With r²SCAN, we obtain for the orthorhombic In5As4Sb (100) surface (Imm2, No. 44) (t_film = 6.6 Å) a mean nearest-neighbor separation of 2.655 Å, a slab thickness d between the centres of the outermost atoms of 5.171 Å and a shortest interatomic distance d_min of 2.618 Å.